Ga2InScO6 (space group P-3m1) by DFT-PBEsol → lattice constant a 3.311 Å, lattice constant c 11.88 Å
SnCo2V (space group Fm-3m) by DFT-PBEsol → lattice constant a 5.935 Å, density 9.133 g/cm³, mean distance to the nearest neighbour 2.570 Å, shortest distance between two atoms 2.570 Å [experiment: a = 5.98 Å (L2_1)]